- Ta in P4_2/mnm, No. 136, H in an interstitial position (H(i)), H2 partial pressure of 1 bar, provided no compound precipitates: RPBE on rescaled r2SCAN geometries log10 of the solubility in H atoms per host atom (800 °C) -2.1
- WSi2 in I4/mmm, No. 139, H in an interstitial position (H(i)), H2 partial pressure of 1 bar, provided no compound precipitates: r2SCAN+rVV10 on rescaled r2SCAN geometries (remark: not checked against measurements) log10 of the solubility in H atoms per host atom (100 °C) -23.1, log10 of the solubility in H atoms per host atom (400 °C) -14.4, log10 of the solubility in H atoms per host atom (800 °C) -10.3